DFT results

We ran PBE0@PBE on NbLaSr₂O₆ in Pmm2 (+1.5% biaxial strain parallel to (001)) and found that its calculated lowest direct bandgap is 4.931 eV.

We ran optB88-vdW on AlB₂N₃ in Cmc2₁ (under 8 GPa pressure) and found that its cell volume per atom is 7.1 Å³/atom.